Simulation summary

At the rev-vdW-DF2 level, CH3CCH3* → CH3CCH2* + H* on C49 TiSi2(021) (Si-terminated, a < c < b setting) shows a C-H bond length in the transition state (breaking bond) of 1.53 Å, a magnitude of the imaginary vibrational wavenumber at the saddle point, slab kept rigid of 590 1/cm, a net Bader charge of the adsorbate at the transition state of -1.18 e and a change in forward activation energy on including zero-point energy of -0.15 eV.
According to rev-vdW-DF2, CH2CHCCH2* dissociation to CH2CHCCH* + H* at the (211) surface of rhodium has a C-H bond length in the transition state (breaking bond) of 1.43 Å, a magnitude of the imaginary vibrational wavenumber at the saddle point, slab kept rigid of 762 1/cm, a net Bader charge of the adsorbate at the transition state of -0.42 e and a change in forward activation energy on including zero-point energy of -0.15 eV.
According to rev-vdW-DF2, the CH2CHO* + O* → CH2CO* + OH* step on the (111) surface of Ir (remark: a lower path, on which other bonds change too, may exist) has a C-H bond length in the transition state (breaking bond) of 1.43 Å, a d_TS(H-O), forming bond of 1.18 Å, a magnitude of the imaginary vibrational wavenumber at the saddle point, slab kept rigid of 1343 1/cm, a net Bader charge of the adsorbate at the transition state of -0.88 e and a change in forward activation energy on including zero-point energy of -0.14 eV.
According to rev-vdW-DF2, CH3CH2CH2CH2* dissociation to CH3CH2CHCH2* + H* at the (0001) surface of ruthenium has a C-H bond length in the transition state (breaking bond) of 1.50 Å, a magnitude of the imaginary vibrational wavenumber at the saddle point, slab kept rigid of 849 1/cm, a net Bader charge of the adsorbate at the transition state of -0.25 e and a change in forward activation energy on including zero-point energy of -0.13 eV.
At the rev-vdW-DF2 level, the CH2CHC(O)CHCCHC* + O* → CHCHC(O)CHCCHC* + OH* step on the (111) surface of Ni shows a C-H bond length in the transition state (breaking bond) of 1.46 Å, a d_TS(H-O), forming bond of 1.23 Å, a magnitude of the imaginary vibrational wavenumber at the saddle point, slab kept rigid of 1562 1/cm, a net Bader charge of the adsorbate at the transition state of -2.06 e and a change in forward activation energy on including zero-point energy of -0.16 eV.
According to rev-vdW-DF2, cyclo[CH2CHCHCHCHCH]* → C6H6* + H* on Cu(111) has a C-H bond length in the transition state (breaking bond) of 1.39 Å, a magnitude of the imaginary vibrational wavenumber at the saddle point, slab kept rigid of 929 1/cm, a net Bader charge of the adsorbate at the transition state of -0.13 e and a change in forward activation energy on including zero-point energy of -0.16 eV.
At the rev-vdW-DF2 level, the surface dissociation step CH3C(CH2)NC* + * → CH2C(CH2)NC* + H* on Ni/Si-terminated NiSi(111) (remark: the barrier may be far too high, as the path may not begin at the reactant's lowest pose) shows a C-H bond length in the transition state (breaking bond) of 1.55 Å, a magnitude of the imaginary vibrational wavenumber at the saddle point, slab kept rigid of 816 1/cm, a net Bader charge of the adsorbate at the transition state of -2.24 e and a change in forward activation energy on including zero-point energy of -0.16 eV.
According to rev-vdW-DF2, H loss from cyclic C(CHCH3)CCCHCH* to cyclic C(CHCH2)CCCHCH* and adsorbed H on Si-terminated NiSi2(111) has a C-H bond length in the transition state (breaking bond) of 1.49 Å, a magnitude of the imaginary vibrational wavenumber at the saddle point, slab kept rigid of 894 1/cm, a net Bader charge of the adsorbate at the transition state of -1.76 e and a change in forward activation energy on including zero-point energy of -0.18 eV.
At the rev-vdW-DF2 level, the reaction CH3CH2OH* → CH2CH2OH* + H* on W(110) shows a C-H bond length in the transition state (breaking bond) of 1.47 Å, a magnitude of the imaginary vibrational wavenumber at the saddle point, slab kept rigid of 1069 1/cm, a net Bader charge of the adsorbate at the transition state of -0.35 e and a change in forward activation energy on including zero-point energy of -0.15 eV.
At the rev-vdW-DF2 level, the reaction CH3CH2CH2C* → CH3CH2CHC* + H* on Sc/Si-terminated ScSi(010) (axes c < a < b) (remark: the program warned about an electronic state) shows a C-H bond length in the transition state (breaking bond) of 1.90 Å, a magnitude of the imaginary vibrational wavenumber at the saddle point, slab kept rigid of 574 1/cm, a net Bader charge of the adsorbate at the transition state of -1.88 e and a change in forward activation energy on including zero-point energy of -0.17 eV.
According to rev-vdW-DF2, the surface reaction cyclo[CCHCHCHCH]* → cyclo[CCCHCHCH]* + H* on a δ-Ni2Si(100) surface terminated by Ni (axes chosen so that b < a < c) has a C-H bond length in the transition state (breaking bond) of 1.85 Å, a magnitude of the imaginary vibrational wavenumber at the saddle point, slab kept rigid of 538 1/cm, a net Bader charge of the adsorbate at the transition state of -0.97 e and a change in forward activation energy on including zero-point energy of -0.19 eV.
According to rev-vdW-DF2, the CH2CCH2* + O* → CH2CCH* + OH* step on the (111) surface of Mo has a C-H bond length in the transition state (breaking bond) of 1.52 Å, a d_TS(H-O), forming bond of 1.16 Å, a magnitude of the imaginary vibrational wavenumber at the saddle point, slab kept rigid of 1032 1/cm, a net Bader charge of the adsorbate at the transition state of -1.85 e and a change in forward activation energy on including zero-point energy of -0.14 eV.